Computed values

crystal & space group & case & method & remark & substitution energy [eV] \\
\hline
LaPd2Sb2 & P4/nmm & Sr substituting for La, 1 in 6 & r2SCAN & doubtful: it includes the strain energy of another functional's geometry & 0.64 \\
Cu2ZnSnS4 & I-4 & Ga substituting for Sn, 1 in 4 & PBEsol & doubtful: it includes the strain energy of another functional's geometry & -0.63 \\
orthorhombic ordered Hf$_{0.25}$Zr$_{0.25}$Ti$_{0.5}$O$_2$ & Cmm2, No. 35 & Bi$_{Hf}$, 1 in 4 & PBEsol & doubtful: two programs disagree under PBEsol & 8.10 \\
cubic SrSi$_2$ & - & Sb$_{Si}$, 1 in 16 & PET-MAD-S 1.6 (machine-learned potential) & - & 0.22 \\
rhombohedral Hf$_2$Zr$_2$CN$_3$ & R$\bar{3}$m, No. 166 & Sn$_{Zr}$, 1 in 8 & r2SCAN & - & 6.63 \\
delafossite CuAlO$_2$ & R$\bar{3}$m, No. 166 & Ge$_{Al}$, under +0.8% of biaxial strain in the (0001) plane, 1 in 7 & BLYP & doubtful: it includes the strain energy of another functional's geometry & 6.32 \\
rhombohedral ZnSiAs$_2$ & R3m, No. 160 & Sb$_{Zn}$, 1 in 7 & PET-MAD-S 1.6 (machine-learned potential) & - & 2.62 \\
trigonal ordered W$_{0.5}$Mo$_{0.5}$N & P$\bar{3}$m1, No. 164 & Hf$_{W}$, 1 in 9 & BLYP & doubtful: it includes the strain energy of another functional's geometry & -2.69 \\
rock-salt TaC & Fm$\bar{3}$m, No. 225 & B$_{C}$, 1 in 16 & optB88-vdW & doubtful: it includes the strain energy of another functional's geometry & 0.20 \\
monoclinic ordered Sb$_2$Se$_{1.5}$Te$_{1.5}$ & Pm, No. 6 & As$_{Te}$ (site 1 of 3), 1 in 12 & PBE+D3(BJ) & doubtful & 0.60 \\
rhombohedral ordered In$_{0.5}$Ga$_{0.25}$Al$_{0.25}$As & R3m, No. 160 & Cd$_{Ga}$, 1 in 4 & LDA & doubtful: it includes the strain energy of another functional's geometry & 0.91 \\
orthorhombic ordered Sn$_{1.5}$Ge$_{1.5}$N$_4$ & Imm2, No. 44 & Bi$_{Ge}$ (4-fold site), 1 in 6 & r2SCAN & doubtful: it includes the strain energy of another functional's geometry & 2.07 \\
monoclinic ordered ScIn$_{0.5}$Ga$_{0.5}$O$_3$ & Cm, No. 8 & F$_{O}$ (next to 1 Ga), 1 in 18 & r²SCAN+D3(BJ) & doubtful: this method may have relaxed the cell to another structure than the given one & 1.05 \\
monoclinic ordered Ge$_{2.5}$Si$_{0.5}$N$_4$ & Pm, No. 6 & C$_{N}$ (site 2 of 8), 1 in 16 & r2SCAN & - & 2.54 \\
TaNbRu6 & P4/mmm & Pd substituting for Ru (next to 8 Ru and 4 Ta), 1 in 24 & r2SCAN & - & -0.39 \\
hexagonal MgRh$_6$P$_4$ & P$\bar{6}$m2, No. 187 & O$_{P}$ (9-fold site), 1 in 12 & MACE-MPA-0 (machine-learned potential) & - & 3.64 \\
In2AlAs2Sb & P3m1 & Si substituting for Sb, under -1.6% of biaxial strain in the (0001) plane (on the ordered crystal's own axes), 1 in 4 & LDA & doubtful: it includes the strain energy of another functional's geometry & 0.52 \\
antiperovskite Li$_3$OCl & - & N$_{O}$, 1 in 8 & SevenNet-0 (machine-learned potential) & - & 5.35 \\
tetragonal Pb$_3$S$_2$Se & I4/mmm, No. 139 & Bi$_{Se}$, 1 in 5 & LDA & doubtful: it includes the strain energy of another functional's geometry & 2.25 \\
tetragonal KNb$_4$O$_5$F & P4/mmm, No. 123 & C$_{O}$ (4-fold site), 1 in 15 & MACE-MPA-0 (machine-learned potential) & - & 4.43 \\
tetragonal ordered AlP$_{0.5}$As$_{0.5}$ & P$\bar{4}$m2, No. 115 & N$_{P}$, 1 in 8 & SevenNet-0 (machine-learned potential) & - & 0.23 \\
rhombohedral ordered Ge$_{0.125}$Si$_{0.875}$ & R3, No. 146 & Sb$_{Ge}$, 1 in 4 & r2SCAN & - & 0.63 \\
marcasite-type RuSb2 & Pnnm & Bi substituting for Sb, 1 in 16 & PBE & doubtful: it includes the strain energy of another functional's geometry & 0.56 \\
GaAs & P-3m1 & Zn substituting for Ga, 1 in 18 & LDA & doubtful: it includes the strain energy of another functional's geometry & 0.30 \\
trigonal ScAgSn & P31m, No. 157 & In$_{Sn}$ (next to 6 Ag and 3 Sc), 1 in 9 & r2SCAN & - & 0.23 \\
rhombohedral GaSc$_3$O$_6$ & R$\bar{3}$, No. 148 & Zr$_{Sc}$ (site 1 of 2), 1 in 12 & r2SCAN & - & 2.16 \\
face-centered cubic Pd & - & Cu$_{Pd}$, 1 in 27 & PET-OMat-S (machine-learned potential) & - & -0.26 \\
tetragonal NaFeAs & P4/nmm, No. 129 & Hf$_{Na}$, 1 in 8 & TPSS & doubtful: it includes the strain energy of another functional's geometry & -0.38 \\
orthorhombic SrCu$_2$O$_2$ & Fddd, No. 70 & Lu$_{Sr}$, 1 in 6 & LAK & doubtful: it includes the strain energy of another functional's geometry & 0.68 \\
orthorhombic SbSBr & Pnma, No. 62 & P$_{S}$, 1 in 8 & PBE+D3(BJ) & - & 2.02 \\
hexagonal TiMoSe$_4$ & P$\bar{6}$m2, No. 187 & I$_{Se}$ (next to 3 Mo), 1 in 16 & rev-vdW-DF2 & doubtful: it includes the strain energy of another functional's geometry & 0.77 \\
tetragonal WGeSi & I4mm, No. 107 & Zn$_{Ge}$, 1 in 9 & PBE & - & 0.20 \\